Simulation summary

HSE gives the (11$\bar{2}$0) Hf$_2$TiSiC$_4$ surface (space group #156) (5.1 Å thick film) a calculated minimum direct band gap of 0.942 eV. LDA gives the (010) InAlPSb surface (space group #11) (9.9 Å thick film) a mean density of states in a window of roughly ±0.2 eV centred on E$_F$ of 0.331 states/eV per atom. r²SCAN+rVV10 gives the (001) Ta$_2$NiSi$_2$ surface (space group #12) (8.0 Å thick film) (remark: doubtful: it includes the strain energy of another functional's geometry) a surface formation energy of 2.82 J/m2. r²SCAN predicts that TaNbC$_2$ (space group #166) has a mean density of states in a window of roughly ±0.4 eV centred on E$_F$ of 0.335 states/eV per atom.